DFT results

Fe3PtNi12 (P4/mmm) by EAM (force field) => Voigt–Reuss–Hill shear modulus 70.58 GPa, Hill Young's modulus EH 186.2 GPa, single-crystal elastic constant C11 221.5 GPa, single-crystal elastic constant C12 147.0 GPa, single-crystal elastic constant C13 149.9 GPa, single-crystal elastic constant C33 208.7 GPa
TaNi2B4 (Immm), at 4.5 GPa by PBEsol => computed bandgap energy 0.00 eV
Fe2La2O3S2 (I4/mmm), under uniaxial strain of +1.2% in the [110] direction by PBEsol => total magnetic moment per atom 0.85 μB per atom
RbLiCuAs (P21/m) by TASK (remark: doubtful) => orientationally averaged effective hole mass (harmonic average) 0.352 m₀